Simulation summary

r²SCAN gives Pt₃LaBa₄O₁₂ in C2/m (remark: metallic, and in good metals electrons carry most of the heat) a Pugh's ratio B/G of 2.90, a compressional wave velocity of 4.42 km s⁻¹, a transverse speed of sound of 2.15 km s⁻¹, a mean sound velocity v_m of 2.42 km s⁻¹, a Θ_D of 287 K and a minimum lattice thermal conductivity κ_min of 0.77 W/m·K.
r²SCAN gives La5Sn2Bi in I4/mcm a density of states at the Fermi level of 0.63 per eV per atom.